Computed values

Q: What does PBE+D3(BJ) give for antimony selenobromide (Pnma)?
A: The enthalpy of formation is -0.5 eV atom⁻¹.

Task: estimate the DFT-PBE result for SnGe (P63mc) (+2.4% biaxial strain in the (11-20) plane).
Answer: strain energy E<sub>s</sub> 10.35 meV/atom and direction-averaged in-plane stress σ<sub>ip</sub> (positive for tension) 2.214 GPa